According to DFT (PBEsol), orthorhombic Cu21Si2Ge in Immm has a formation energy per atom of 0.0 eV atom⁻¹.
According to r2SCAN meta-GGA, rhombohedral ScGa3Al3N7 in R3m has a formation energy per atom of -1.0 eV atom⁻¹.
At the SOGGA level, Ti6Ir7Al16 in Fm-3m shows a formation energy per atom of -0.7 eV atom⁻¹.
According to r2SCAN meta-GGA, hexagonal HfNb4C3 in P63/mmc has a formation energy per atom of -0.6 eV atom⁻¹.
At the HSE06 hybrid DFT level, IrNiCu5 in Cm shows a formation energy per atom of 0.1 eV atom⁻¹.
According to PET-MAD-S 1.6 (machine-learned potential), tetragonal Mg4CuZn in I422 has a formation energy per atom of -0.1 eV atom⁻¹.
At the r²SCAN+rVV10 level, orthorhombic Cu2GeSSe2 in Cmc21 shows a formation energy per atom of -0.3 eV atom⁻¹.
At the vdW-DF3-opt2 level, monoclinic CaAg2ZnF8 in C2/m (remark: doubtful: it includes the strain energy of another functional's geometry) shows a formation energy per atom of -2.1 eV atom⁻¹.
At the r²SCAN+SOC level, orthorhombic Hf2ZrRu3Ge2Si in Amm2 shows a formation energy per atom of -0.9 eV atom⁻¹.
At the DFT (PBEsol) level, HfFeIrGa in F-43m shows a formation energy per atom of -0.6 eV atom⁻¹.
At the WC level, HfS2 in Fd-3m (remark: doubtful: it includes the strain energy of another functional's geometry) shows a formation energy per atom of -1.6 eV atom⁻¹.
According to MS-PBEl, monoclinic In6PSb5 in C2 (remark: doubtful: it includes the strain energy of another functional's geometry) has a formation energy per atom of -0.1 eV atom⁻¹.
At the HSE06 hybrid DFT level, tetragonal Rh4Pt5 in I4/mmm (remark: doubtful: it includes the strain energy of another functional's geometry) shows a formation energy per atom of 0.0 eV atom⁻¹.
According to HSE06 hybrid DFT, hexagonal NaBC in P63/mmc has a formation energy per atom of -0.1 eV atom⁻¹.
At the WC level, tetragonal VWSn in I4/mmm (remark: doubtful: it includes the strain energy of another functional's geometry) shows a formation energy per atom of 0.0 eV atom⁻¹.
At the BEEF-vdW level, Zr2N in I41/amd (remark: doubtful: it includes the strain energy of another functional's geometry) shows a formation energy per atom of -1.2 eV atom⁻¹.
According to r2SCAN meta-GGA, orthorhombic Nb3Ru in Cmcm has a formation energy per atom of -0.2 eV atom⁻¹.
According to PET-OMat-S (machine-learned potential), cubic AuBiTe in P213 has a formation energy per atom of -0.1 eV atom⁻¹.
At the r²SCAN+SOC level, rhombohedral Ga4BAs4Sb in R3m (remark: doubtful: it includes the strain energy of another functional's geometry) shows a formation energy per atom of -0.2 eV atom⁻¹.
At the SG4 level, rhombohedral Sr12Ag3Pt in R-3 (remark: doubtful: it includes the strain energy of another functional's geometry) shows a formation energy per atom of -0.1 eV atom⁻¹.
At the HSE06 hybrid DFT level, orthorhombic Y4As2PSb in Cmmm (remark: doubtful: it includes the strain energy of another functional's geometry) shows a formation energy per atom of -1.7 eV atom⁻¹.
At the optB88-vdW level, rhombohedral In6AlAs6Sb in R3m (remark: doubtful: it includes the strain energy of another functional's geometry) shows a formation energy per atom of -0.2 eV atom⁻¹.
According to optB88-vdW, a two-dimensional structure of monoclinic HfTaSnSe6 in Cm (1-layer slab) (remark: doubtful: it includes the strain energy of another functional's geometry) has a formation energy per atom of -0.7 eV atom⁻¹.
At the DFT (PBEsol) level, Ca2AuAsO6 in C2/m shows a formation energy per atom of -1.8 eV atom⁻¹.
According to SevenNet-0 (machine-learned potential), orthorhombic BaSrMg5Ag5 in Pmmm has a formation energy per atom of -0.2 eV atom⁻¹.
According to r2SCAN meta-GGA, tetragonal Fe3Pt2Ni5 in P4/mmm has a formation energy per atom of -0.1 eV atom⁻¹.
According to r²SCAN+rVV10, orthorhombic Mo2S3Te in Pmc21 has a formation energy per atom of -0.9 eV atom⁻¹.
According to r²SCAN+SOC, tetragonal Ti4TaAl5 in P4/mmm (remark: doubtful: it includes the strain energy of another functional's geometry) has a formation energy per atom of -0.4 eV atom⁻¹.
According to DFT (PBEsol), triclinic ZnHg4SeTe4 in P1 has a formation energy per atom of -0.2 eV atom⁻¹.
According to r²SCAN+SOC, V2Ru3Ge2 in R3m (remark: doubtful: it includes the strain energy of another functional's geometry) has a formation energy per atom of -0.4 eV atom⁻¹.
At the r²SCAN+D3(BJ) level, WSeS in Cm shows a formation energy per atom of -0.8 eV atom⁻¹.
At the vdW-DF2 level, monoclinic W2VSe6 in Cm (remark: doubtful: it includes the strain energy of another functional's geometry) shows a formation energy per atom of -0.4 eV atom⁻¹.